{"compound": "ordered Rb0.5Na0.5MgAs", "space_group": "P4mm, no. 99", "method": "PBEsol", "CBM effective mass [m₀]": 0.12}
{"compound": "BrH2La", "space_group": "R-3m, no. 166", "method": "SCAN+rVV10", "CBM effective mass [m₀]": 2.33}